Calculated properties

formula	space group	case	functional	remark	result
Zr₃Pd₂In	#123	-	HISS	doubtful: it relaxed to a cell whose proportions differ from the given one's by over 8%	density of states N(E) averaged over approximately E_F ± 0.4 eV 0.627 states/eV per atom
Ti₄Pd₄Zn	#139	neutral Ti vacancy defect, 27-atom cell	vdW-DF2	-	density of states N(E) averaged over approximately E_F ± 0.4 eV 1.003 states/eV per atom
ZrNi₅Al₄	#123	neutral Zr vacancy defect, 40-atom cell	LDA	-	density of states N(E) averaged over approximately E_F ± 0.4 eV 0.519 states/eV per atom
Ti₃WCo₂	#123	neutral Co vacancy defect, 24-atom cell	HSE	-	density of states N(E) averaged over approximately E_F ± 0.4 eV 0.580 states/eV per atom
Ca₃LaZn₈	#143	-	r2SCAN+SOC	-	density of states N(E) averaged over approximately E_F ± 0.4 eV 0.458 states/eV per atom
Ca₂Au₄Ga₃Sn	#115	neutral Ca vacancy defect, 30-atom cell	r2SCAN+SOC	-	density of states N(E) averaged over approximately E_F ± 0.4 eV 0.376 states/eV per atom
Ca₅Ir₃O₁₂	#189	-	r2SCAN+SOC	-	density of states N(E) averaged over approximately E_F ± 0.4 eV 0.396 states/eV per atom
CaGa₃Al	#107	Zn substitutional on Al, 1 in 9	GGA-PBEsol	doubtful	density of states N(E) averaged over approximately E_F ± 0.4 eV 0.257 states/eV per atom
Mn5Si3-type Zr5Si3	P63/mcm	Cr substituting for Zr (8-fold site), 10% Cr	HSE	-	density of states N(E) averaged over approximately E_F ± 0.4 eV 0.371 states/eV per atom
Sr2CoAuN	P4/mmm	Ga substituting for Au, 1 in 6	r²SCAN	-	density of states N(E) averaged over approximately E_F ± 0.4 eV 0.447 states/eV per atom
BaCu2In	R-3m	neutral Ba vacancy, 32-atom cell	GGA-PBEsol	-	density of states N(E) averaged over approximately E_F ± 0.4 eV 0.547 states/eV per atom
In5AsSb4	C2/m	neutral Sb vacancy (site 1 of 2), 30-atom cell	HISS	-	density of states N(E) averaged over approximately E_F ± 0.4 eV 0.407 states/eV per atom
PdSe₂ (palladium diselenide)	#205	-	WC	-	density of states N(E) averaged over approximately E_F ± 0.4 eV 0.593 states/eV per atom
CaCu₄Si₃	#123	Pb substitutional on Si (5-fold site), 1 in 12	HSE12	-	density of states N(E) averaged over approximately E_F ± 0.4 eV 0.256 states/eV per atom
Pd₃Te₂	#63	-	TM	-	density of states N(E) averaged over approximately E_F ± 0.4 eV 0.559 states/eV per atom
C15 TiCo2	Fd-3m	Cu substituting for Ti, 1 in 8	WC	-	density of states N(E) averaged over approximately E_F ± 0.4 eV 1.398 states/eV per atom
Mo₃Al₂C	#213	Mg substitutional on Mo, 1 in 12	HISS	-	density of states N(E) averaged over approximately E_F ± 0.4 eV 0.331 states/eV per atom
TaW₂SnS₈	-	two-dimensional structure	optPBE-vdW	-	density of states N(E) averaged over approximately E_F ± 0.4 eV 0.300 states/eV per atom
Zr8Zn2CdInC4	Imm2	-	GGA-PBEsol	-	density of states N(E) averaged over approximately E_F ± 0.4 eV 0.657 states/eV per atom
WRh₅	#38	neutral Rh vacancy defect (site 2 of 5), 36-atom cell	GGA-PBEsol	-	density of states N(E) averaged over approximately E_F ± 0.4 eV 1.034 states/eV per atom
Ti3Pd4	R-3	-	vdW-DF3-opt2	-	density of states N(E) averaged over approximately E_F ± 0.4 eV 1.111 states/eV per atom
Sc₃Ti₅N₈	#166	-	HLE17	-	density of states N(E) averaged over approximately E_F ± 0.4 eV 0.431 states/eV per atom
Zr8Al4CN3	P-3m1	F substituting for N (site 2 of 2), 1 in 9	r2SCAN+D3(BJ)-ATM	-	density of states N(E) averaged over approximately E_F ± 0.4 eV 0.401 states/eV per atom
ZrFe₁₀Si₂	#12	neutral Si vacancy defect, 26-atom cell	r2SCAN+rVV10	-	density of states N(E) averaged over approximately E_F ± 0.4 eV 0.596 states/eV per atom; spin polarization near E_F -28.20 %; net spin magnetisation per cell 47.95 μB; highest spin magnetic moment among all atomic sites 2.878 μB
purple plague (AuAl2)	Fm-3m	Ge substituting for Al, 1 in 16	PBEsol+D3	-	density of states N(E) averaged over approximately E_F ± 0.4 eV 0.275 states/eV per atom
Ti₂Mo₂SSe₇	#156	neutral Ti vacancy defect (site 1 of 2), 36-atom cell	MS-PBEl	doubtful: the cells may differ in a second way, such as a distortion that only some of them made, so their differences needn't come from the stated change	density of states N(E) averaged over approximately E_F ± 0.4 eV 0.302 states/eV per atom
CrNiGe	#63	neutral O interstitial defect, 24-atom cell	r²SCAN	-	density of states N(E) averaged over approximately E_F ± 0.4 eV 0.462 states/eV per atom; net spin magnetisation per cell 0.022 μB; highest spin magnetic moment among all atomic sites 3.124 μB
ZrNb₂N₃	#155	neutral C interstitial defect, 48-atom cell	r²SCAN	-	density of states N(E) averaged over approximately E_F ± 0.4 eV 0.318 states/eV per atom
HfTiInN	#164	Fe substitutional on Ti, 1 in 8	HSE	-	density of states N(E) averaged over approximately E_F ± 0.4 eV 0.285 states/eV per atom; spin polarization near E_F 2.00 %; net spin magnetisation per cell 3.069 μB; highest spin magnetic moment among all atomic sites 3.122 μB
MnPd₁₁	#71	Ag substitutional on Pd (site 2 of 5), 1 in 33	GGA-PBEsol	not the ground state	density of states N(E) averaged over approximately E_F ± 0.4 eV 1.393 states/eV per atom; spin polarization near E_F 8.62 %; net spin magnetisation per cell 15.12 μB; highest spin magnetic moment among all atomic sites 3.908 μB
NbAl2W12	I4/m	-	WC	-	density of states N(E) averaged over approximately E_F ± 0.4 eV 0.544 states/eV per atom
Y₄BSe₂S	#65	-	WC	-	density of states N(E) averaged over approximately E_F ± 0.4 eV 0.310 states/eV per atom